Computed values

Within DFT-r2SCAN, β-Ga2O3 (001) with a Ti2Pd3 overlayer is found to have an interface energy of -1.22 J/m².
3C-SiC (110) with a VPd3 overlayer was studied in DFT-r2SCAN, where its interface energy equals 1.45 J/m².
O-terminated diamond (111) with a MoPt2Si3 overlayer was studied in DFT-r2SCAN, where its interface energy equals -4.85 J/m².
Within DFT-r2SCAN, Si (001) with a WSi2 overlayer, with segregated Mo is found to have an interface energy of 1.46 J/m².
Within DFT-r2SCAN, GdSi2 on Si(001), with segregated Zn is found to have an interface energy of 0.70 J/m².
Within DFT-r2SCAN, AlGaN2 (000-1) with a VNi3 overlayer is found to have an interface energy of 1.94 J/m².
Within DFT-r2SCAN, InAlAs2 (001) with a TiB2 overlayer is found to have an interface energy of 2.28 J/m².
AlN (000-1) with a Pd3B overlayer was studied in DFT-r2SCAN, where its interface energy equals 1.81 J/m².
Ga2AsP (110) with an Au overlayer was studied in DFT-r2SCAN, where its interface energy equals 0.63 J/m².
Within DFT-r2SCAN, Si (001) with a V3Si overlayer, with segregated Er is found to have an interface energy of 0.75 J/m².
Ge (001) with a BeCu overlayer was studied in DFT-r2SCAN, where its interface energy equals 1.27 J/m².
Within DFT-r2SCAN, SiGe (110) with a Zr3Ir overlayer is found to have an interface energy of -0.47 J/m².